Calculated properties

| compound | space group | system | functional | result | expt. |
|---|---|---|---|---|---|
| LiIn3As2S2 | P-4m2 | - | HSE | calculated E_g^dir 1.18 eV | - |
| MgCoGe2O6 | C2/c | - | r2SCAN+U | cell volume per atom 11.0 Å3/atom | - |
| Sr2(O2)F2 | C2/m | - | r2SCAN+rVV10 | G-modulus 34 GPa; Young modulus 90 GPa | - |
| L12 Ni3Pt | - | - | r²SCAN | formation energy -0.09 eV per atom | - |
| CoPt4 | I4/mmm | - | r²SCAN | maximum local magnetic moment 2.27 μ_B; μ_0M_s 0.54 T; absolute DOS spin polarization at E_F 38 %; ferromagnetic stabilization energy relative to the lowest competing magnetic order 7 meV per magnetic atom | - |
| HfMnSb2 | P-3m1 | - | GGA-PBEsol | density ρ 9.27 g/cc; energy relative to the most stable decomposition products 132 meV per atom; electronic density of states at the Fermi level N(E_F) 0.67 per eV per atom | - |
| FeSi2 | Cmce | - | HSEsol | magnetic moment 0.00 Bohr magnetons per atom | - |
| (11-1) Tl8S3I2 surface | C2/m | - | r2SCAN+rVV10 | surface energy 0.28 J/m2 | - |
| CaLa2S4 | I-42d | - | HSE | calculated E_g^dir 3.07 eV; density ρ 4.53 g/cc; energy relative to the most stable decomposition products 14 meV per atom | CaLa2S4 (Th3P4 type, I-43d): band gap = 2.7 eV (powder); CaLa2S4 (phase not stated): density = 4.53 g/cm³ (cubic) |
| Ba5Sb2O2 | P4/mmm | - | r2SCAN+rVV10 | G-modulus 17 GPa; Young modulus 46 GPa | - |
| Sc12Co6Sb | Im-3 | - | r²SCAN | G-modulus 40 GPa; Young modulus 103 GPa | - |
| CaYAlO4 | Aem2 | - | r²SCAN | formation energy -3.50 eV per atom | - |
| (001) Sr2CrO5 surface | C2/m | non-spin-polarized | r2SCAN+U | surface energy 0.22 J/m2 | - |
| FeTiTaO6 | P42nm | - | DFT (r2SCAN) | r²SCAN bandgap before the G₀W₀ correction 1.84 eV | - |
| Ta3Nb2B6 | Cmmm | - | r²SCAN | incompressibility 295 GPa | - |
| Mn3Ni | P63/mmc | - | r²SCAN | density ρ 7.16 g/cc; energy relative to the most stable decomposition products 23 meV per atom; cohesion energy 3.71 eV per atom; electronic density of states at the Fermi level N(E_F) 0.43 per eV per atom | - |
| WAlB | Cmcm | - | r²SCAN | incompressibility 245 GPa | - |
| (114) Pd5Au2Sn surface | I4/mmm | - | r²SCAN | E_vac − E_F 5.01 eV | - |
| niccolite (NiAs) | - | (11-24) facet, non-spin-polarized | r2SCAN+rVV10 | E_vac − E_F 5.02 eV | - |
| Cu6CrO8 | Fm-3m | - | r2SCAN+U+rVV10 | cell volume per atom 12.2 Å3/atom | - |
| Ra2GeS4 | Pnma | (001) surface | r2SCAN+rVV10 | surface energy 0.37 J/m2 | - |
| MgIn8 | I4/mmm | - | the RPA on formation and cohesion (on r2SCAN's orbitals) | cohesive energy in the random-phase approximation 2.36 eV per atom | - |
| CaGdO2 | R-3m | - | HSE | calculated E_g 0.00 eV | - |
| YNiAl5 | Cmcm | - | r²SCAN | G-modulus 19 GPa; Young modulus 53 GPa | - |